DFT results

According to r2SCAN meta-GGA, Sn2Pd8Sb (Immm, No. 71) has an interband ε2 (0.5 eV) of 78, an interband ε2 (0.75 eV) of 53, an interband ε2 (1 eV) of 42, an interband ε2 (1.25 eV) of 27, an interband ε2 (1.5 eV) of 20 and an interband ε2 (2 eV) of 17. At the r2SCAN meta-GGA level, Sn4AgMg3Sr2 (P-4m2, No. 115) shows a mean Bader charge (Sr) of 1.39 e, a mean Bader charge (Mg) of 1.44 e, a mean Bader charge (Ag) of -0.54 e and a mean Bader charge (Sn) of -1.64 e.